MgCu2 [I4/mmm], -3% uniaxial strain along [100] / WC / density of states N(E) averaged over approximately EF ± 0.2 eV: 0.311 states/eV per atom / Fermi velocity averaged over the Fermi surface: 10.44 10⁵ m/s / σ (uniaxial, tension positive): -1.154 GPa